Formula & Space group & Case & Method & Remark & Result \\
\hline
HfRh$_{6}$Si$_{4}$ & No. 187 & neutral Rh-on-Si antisite ($\mathrm{Rh_{Si}}$) (9-fold site), 33-atom simulation cell & r2SCAN & - & electronic density of states near the Fermi level (within about 0.4 eV) 0.590 states/eV per atom \\
CuGePSe & No. 160 & - & HSEsol & - & electronic density of states near the Fermi level (within about 0.4 eV) 0.067 states/eV per atom \\
Sc3ZrN4 & Cmmm & - & BEEF-vdW & - & electronic density of states near the Fermi level (within about 0.4 eV) 0.165 states/eV per atom \\
La$_{8}$AuZn$_{2}$ & No. 2 & - & HSEsol & - & electronic density of states near the Fermi level (within about 0.4 eV) 0.856 states/eV per atom \\
SrMoF6 & Fm-3m & Cl substituting for F, 1 in 24 & HSE06 & - & electronic density of states near the Fermi level (within about 0.4 eV) 0.000 states/eV per atom; total spin moment m$_{s}$ of the cell 8 μ_B; maximum local spin moment 1.284 μ_B \\
PtPdTe$_{3}$S & - & sheet & SCAN+rVV10 & - & electronic density of states near the Fermi level (within about 0.4 eV) 0.448 states/eV per atom \\
Zr$_{5}$Al$_{2}$Sn & No. 69 & Ti on the Zr site ($\mathrm{Ti_{Zr}}$) (14-fold site), substitution level 1/20 & PBEsol & - & electronic density of states near the Fermi level (within about 0.4 eV) 1.180 states/eV per atom \\
Mg$_{9}$La$_{16}$Y$_{2}$ & No. 8 & distant pair & r2SCAN+SOC & - & electronic density of states near the Fermi level (within about 0.4 eV) 1.152 states/eV per atom \\
Sc$_{6}$CuTe$_{2}$ & No. 189 & neutral Te vacancy ($\mathrm{V_{Te}}$), 27-atom simulation cell & HSE06 & - & electronic density of states near the Fermi level (within about 0.4 eV) 0.804 states/eV per atom \\
NiSnSb & R-3m & - & SOGGA & - & electronic density of states near the Fermi level (within about 0.4 eV) 0.501 states/eV per atom \\
ScHf$_{2}$ZrN$_{4}$ & No. 10 & neutral Hf vacancy ($\mathrm{V_{Hf}}$) (site 1 of 2), 32-atom simulation cell & r2SCAN & - & electronic density of states near the Fermi level (within about 0.4 eV) 0.228 states/eV per atom \\
CrNi$_{2}$ & No. 139 & neutral Cr vacancy ($\mathrm{V_{Cr}}$), 27-atom simulation cell & r2SCAN+rVV10 & - & electronic density of states near the Fermi level (within about 0.4 eV) 1.144 states/eV per atom \\
Pd$_{2}$CuAgBr$_{12}$ & No. 12 & - & LDA & - & electronic density of states near the Fermi level (within about 0.4 eV) 0.618 states/eV per atom; ΔE$_{mix}$ vs. C2/m PdCuBr$_{6}$ and C2/m PdAgBr$_{6}$ 2.798 meV atom⁻¹ \\
NbVF$_{6}$ & No. 225 & Hf on the Nb site ($\mathrm{Hf_{Nb}}$), substitution level 1/4 & PBEsol & not the ground state & electronic density of states near the Fermi level (within about 0.4 eV) 0.584 states/eV per atom; spin polarization around the Fermi energy -26.54 %; total spin moment m$_{s}$ of the cell 8.998 μ_B; maximum local spin moment 2.142 μ_B \\
rocksalt scandium monosulfide & - & Se on the S site ($\mathrm{Se_{S}}$), doped with 12.5% selenium & LAK & - & electronic density of states near the Fermi level (within about 0.4 eV) 0.492 states/eV per atom \\
NiBiSe & P213 & - & r2SCAN & - & electronic density of states near the Fermi level (within about 0.4 eV) 0.479 states/eV per atom \\